DFT results

## hexagonal Sc-Zr-Zn compound ScZrZn6 (P-6m2)
r2SCAN meta-GGA results
shear modulus: 27.4 GPa
Young's modulus: 75.4 GPa
Poisson ratio: 0.37
density: 6.84 g/cm³
hydrostatic bulk modulus: 100 GPa
universal anisotropy index: 4.3

## triclinic BaGaB4O8(OH)·H2O (P-1)
r2SCAN meta-GGA results
shear modulus: 24.3 GPa
Young's modulus: 64.3 GPa
Poisson ratio: 0.32
density: 3.35 g/cm³
hydrostatic bulk modulus: 57.6 GPa
universal anisotropy index: 3.1

## trigonal Ni3Ge2O5(OH)4 (P31m)
r2SCAN+U+rVV10 results
shear modulus: 27.3 GPa
Young's modulus: 72.4 GPa
Poisson ratio: 0.32
density: 4.25 g/cm³
hydrostatic bulk modulus: 67.4 GPa
universal anisotropy index: 4.9

## hexagonal Nb3AuC2 (niobium gold carbide) (P63/mmc)
r2SCAN meta-GGA results
shear modulus: 93.5 GPa
Young's modulus: 246 GPa
Poisson ratio: 0.32
density: 9.99 g/cm³
hydrostatic bulk modulus: 226 GPa
universal anisotropy index: 0.23

## BaIn2Te4 (I422)
r2SCAN+rVV10 results
shear modulus: 15.6 GPa
Young's modulus: 38.7 GPa
Poisson ratio: 0.24
density: 5.57 g/cm³
hydrostatic bulk modulus: 24.6 GPa
universal anisotropy index: 0.25

## triclinic C16H15AgN4O3S (P-1)
r2SCAN+rVV10 results
shear modulus: 4.4 GPa
Young's modulus: 11.8 GPa
Poisson ratio: 0.33
density: 1.78 g/cm³
hydrostatic bulk modulus: 10.7 GPa
universal anisotropy index: 4.6

## rhombohedral Sr-Ni-Ga compound Sr3Ni3Ga4 (R3m)
r2SCAN meta-GGA results
shear modulus: 31.8 GPa
Young's modulus: 82.1 GPa
Poisson ratio: 0.29
density: 5.60 g/cm³
hydrostatic bulk modulus: 65.1 GPa
universal anisotropy index: 0.29

## cubic Ba-Ru-Al compound BaRuAl3 (Pm-3m)
r2SCAN meta-GGA results
shear modulus: 53.8 GPa
Young's modulus: 131 GPa
Poisson ratio: 0.22
density: 4.72 g/cm³
hydrostatic bulk modulus: 78.8 GPa
universal anisotropy index: 1.2

## monoclinic Sc-Ni-Pt compound Sc4NiPt5 (C2/m)
r2SCAN meta-GGA results
shear modulus: 45.0 GPa
Young's modulus: 123 GPa
Poisson ratio: 0.36
density: 11.7 g/cm³
hydrostatic bulk modulus: 145 GPa
universal anisotropy index: 0.73

## cubic SrBi4Cu3O12 (strontium bismuth copper oxide) (Im-3)
r2SCAN meta-GGA results
shear modulus: 59.9 GPa
Young's modulus: 158 GPa
Poisson ratio: 0.32
density: 8.11 g/cm³
hydrostatic bulk modulus: 147 GPa
universal anisotropy index: 0.14

## monoclinic AgZn3(CO3)4 (C2)
r2SCAN meta-GGA results
shear modulus: 42.3 GPa
Young's modulus: 113 GPa
Poisson ratio: 0.34
density: 4.45 g/cm³
hydrostatic bulk modulus: 111 GPa
universal anisotropy index: 0.89

## tetragonal Mg-Cu-In compound MgCuIn4 (I4/mcm)
r2SCAN meta-GGA results
shear modulus: 24.5 GPa
Young's modulus: 64.0 GPa
Poisson ratio: 0.31
density: 6.85 g/cm³
hydrostatic bulk modulus: 55.0 GPa
universal anisotropy index: 0.09